First-principles data

HSE06 predicts that the gold indium sulfide AuInS<sub>2</sub> (space group R-3m) has a high-frequency relative permittivity of 6.40, a refr. index of 2.53, a Δn of 0.352, a sub-gap reflectivity R of 0.188 and an electronic polarizability α<sub>e</sub> of 14.6 Å³ per formula unit.
HSE06 gives the copper titanium fluoride Cu<sub>2</sub>TiF<sub>8</sub> (space group C2/m) a high-frequency relative permittivity of 2.57, a refr. index of 1.60, a Δn of 0.081, a sub-gap reflectivity R of 0.053 and an electronic polarizability α<sub>e</sub> of 10.6 Å³ per formula unit.